Simulation summary

Q: What does DFT-r2SCAN give for the nearest metal to an H on metal at an O vacancy holding two H (charge 0) in low-density amorphous InGaZnO4 (4.75 g/cm³) (remark: such values missed their lab check, which had only other elements; a learned potential made the glass)?
A: The size of the quadrupole coupling C_Q of ¹¹⁵In (mean over 5 sites where that is In) is 322 MHz, the size of the quadrupole coupling C_Q of ¹¹⁵In (lowest of 5 sites where that is In) is 189 MHz, the size of the quadrupole coupling C_Q of ¹¹⁵In (highest of 5 sites where that is In) is 481 MHz and the scatter (1σ) of the size of the quadrupole coupling C_Q of ¹¹⁵In (over 5 sites where that is In) is 140 MHz.

Q: What does HSE06 on r2SCAN geometries give for a metal with a share of the trapped electrons at an O vacancy (charge 0) in amorphous In-Ga oxide (In:Ga = 1:2) (remark: such values missed their lab check, which had only other elements; a learned potential made the glass; some sites include a lasting rearrangement of the glass)?
A: The size of the quadrupole coupling C_Q of ¹¹⁵In (mean over 8 sites where that is In) is 345 MHz, the size of the quadrupole coupling C_Q of ¹¹⁵In (lowest of 8 sites where that is In) is 111 MHz, the size of the quadrupole coupling C_Q of ¹¹⁵In (highest of 8 sites where that is In) is 523 MHz, the scatter (1σ) of the size of the quadrupole coupling C_Q of ¹¹⁵In (over 8 sites where that is In) is 134 MHz, the size of the quadrupole coupling C_Q of ¹¹⁵In (mean over the 3 sites where it's bonded to 3 O) is 430 MHz and the size of the quadrupole coupling C_Q of ¹¹⁵In (mean over the 4 sites where it's bonded to 4 O) is 298 MHz.